First-principles data

trippkeite CuAs2O4 by r2SCAN → average Bader charge of Cu 1.25 e, average Bader charge of As 1.80 e, average Bader charge of O -1.21 e
orthorhombic BaTiO3 by r2SCAN → average Bader charge of Ba 1.58 e, average Bader charge of Ti 2.29 e, average Bader charge of O -1.29 e
Na9U3Si4O20F2 (P2/m) by r²SCAN+U → average Bader charge of Na 0.89 e, average Bader charge of U 3.00 e, average Bader charge of Si 3.32 e, average Bader charge of O -1.43 e, average Bader charge of F -0.89 e
Ba-Mg-Ag compound Ba2Mg2Ag (C2/c) by r2SCAN → average Bader charge of Ba 0.97 e, average Bader charge of Mg 0.19 e, average Bader charge of Ag -2.31 e
Ca-Ag-Zn-Al compound Ca2Ag4ZnAl3 (P-4m2) by r2SCAN → average Bader charge of Ca 1.43 e, average Bader charge of Ag -1.45 e, average Bader charge of Zn 0.00 e, average Bader charge of Al 0.98 e
Sr-Fe-Sn compound SrFe4Sn6 (Fmm2) by r2SCAN → average Bader charge of Sr 1.33 e, average Bader charge of Fe -0.02 e, average Bader charge of Sn -0.21 e
scandium platinum phosphide ScPt7P2 (I4/mmm) by r2SCAN → average Bader charge of Sc 1.74 e, average Bader charge of Pt -0.34 e, average Bader charge of P 0.31 e
copper gold germanide CuAu5Ge (C2/c) by r2SCAN → average Bader charge of Cu 0.33 e, average Bader charge of Au -0.16 e, average Bader charge of Ge 0.49 e
MgPd2Au6 (P42/mnm) by r2SCAN → average Bader charge of Mg 1.65 e, average Bader charge of Pd -0.15 e, average Bader charge of Au -0.22 e
FeCu3 (P-6m2) by r2SCAN → average Bader charge of Fe 0.18 e, average Bader charge of Cu -0.06 e
Sb(SO4)(OH)·H2O (P21/c) by r²SCAN+rVV10 → average Bader charge of Sb 2.15 e, average Bader charge of H 0.65 e, average Bader charge of S 4.05 e, average Bader charge of O -1.36 e
lanthanum rhodium palladium germanide La2Rh4PdGe3 (P-4m2) by r2SCAN → average Bader charge of La 1.61 e, average Bader charge of Rh -0.72 e, average Bader charge of Pd -0.42 e, average Bader charge of Ge 0.02 e
rubidium ruthenium oxide Rb2RuO4 (Pnma) by r2SCAN → average Bader charge of Rb 0.88 e, average Bader charge of Ru 2.04 e, average Bader charge of O -0.95 e
copper manganese telluride Cu2MnTe3 (P21/m) by r²SCAN+rVV10 → average Bader charge of Cu 0.11 e, average Bader charge of Mn 0.88 e, average Bader charge of Te -0.37 e
Ba-Pd-Sn compound Ba3Pd3Sn (Cmcm) by r2SCAN → average Bader charge of Ba 1.15 e, average Bader charge of Pd -0.99 e, average Bader charge of Sn -0.49 e
V-Fe-Co compound VFe2Co (F-43m) by r2SCAN → average Bader charge of V 0.98 e, average Bader charge of Fe -0.20 e, average Bader charge of Co -0.58 e
tantalum niobium iridium germanide TaNbIr2Ge2 (Pm) by r2SCAN → average Bader charge of Ta 1.61 e, average Bader charge of Nb 1.49 e, average Bader charge of Ir -1.59 e, average Bader charge of Ge 0.04 e
cesium silver bromide Cs2Ag2Br5 (P4/mmm) by r²SCAN+rVV10 → average Bader charge of Cs 0.85 e, average Bader charge of Ag 0.58 e, average Bader charge of Br -0.57 e
RaCaGdBiO6 (C2/c) by r2SCAN → average Bader charge of Ra 1.60 e, average Bader charge of Ca 1.64 e, average Bader charge of Gd 2.13 e, average Bader charge of Bi 2.57 e, average Bader charge of O -1.32 e
silver aluminum selenide AgAl5Se8 (C2) by r2SCAN → average Bader charge of Ag 0.30 e, average Bader charge of Al 2.21 e, average Bader charge of Se -1.42 e
FeTi4(PO4)6 (C2) by r²SCAN+U → average Bader charge of Fe 1.58 e, average Bader charge of Ti 2.51 e, average Bader charge of P 3.91 e, average Bader charge of O -1.46 e
potassium magnesium protactinium selenide K2MgPa2Se6 (C2/m) by r²SCAN+rVV10 → average Bader charge of K 0.81 e, average Bader charge of Mg 1.69 e, average Bader charge of Pa 2.12 e, average Bader charge of Se -1.26 e
bismuth scandium sulfide BiScS2 (P2/c) by r²SCAN+rVV10 → average Bader charge of Bi 0.52 e, average Bader charge of Sc 1.86 e, average Bader charge of S -1.19 e
delta-Cd(IO3)2 by r²SCAN+rVV10 → average Bader charge of Cd 1.42 e, average Bader charge of I 2.71 e, average Bader charge of O -1.14 e
Ti-Au-Ga compound TiAuGa2 (Cmcm) by r2SCAN → average Bader charge of Ti 1.21 e, average Bader charge of Au -0.87 e, average Bader charge of Ga -0.17 e
MoNi5 (P-62m) by r2SCAN → average Bader charge of Mo 0.77 e, average Bader charge of Ni -0.15 e
yttrium indium tin telluride Y2In3SnTe6 (C2/m) by r²SCAN+rVV10 → average Bader charge of Y 1.81 e, average Bader charge of In 0.60 e, average Bader charge of Sn 0.69 e, average Bader charge of Te -1.02 e
Sr(BrO3)2 (Cc) by r2SCAN → average Bader charge of Sr 1.72 e, average Bader charge of Br 2.16 e, average Bader charge of O -1.01 e
copper titanium tantalum sulfide CuTiTaS4 (Imma) by r2SCAN → average Bader charge of Cu 0.60 e, average Bader charge of Ti 1.72 e, average Bader charge of Ta 2.00 e, average Bader charge of S -1.08 e
NbIBr3 (Immm) by r²SCAN+rVV10 → average Bader charge of Nb 1.78 e, average Bader charge of I -0.40 e, average Bader charge of Br -0.46 e
SrCuZn2 (R-3m) by r2SCAN → average Bader charge of Sr 1.34 e, average Bader charge of Cu -0.58 e, average Bader charge of Zn -0.38 e
gadolinium molybdenum boride GdMoB4 (Pbam) by r2SCAN → average Bader charge of Gd 1.63 e, average Bader charge of Mo 0.76 e, average Bader charge of B -0.60 e